Calculated properties

formula & space group & method & bulk modulus [GPa] \\
\hline
Nb₂Se & C2/m & r²SCAN & 128 \\
Bi3ScSe6 & P21/m & r²SCAN+rVV10 & 40 \\
Ag₂SrGeS₄ & I222 & r²SCAN & 48 \\
KCuHfS3 & Cmcm & r²SCAN & 45 \\
Zr2O(PO4)2 & Cmce & r²SCAN+rVV10 & 163 \\
Ag2HgCl5 & C2/c & r²SCAN+rVV10 & 19 \\
Ga₂AgAsTe₂ & I4̄m2 & r²SCAN+rVV10 & 56 \\
TlMgSc & P6₃/mmc & r²SCAN & 63 \\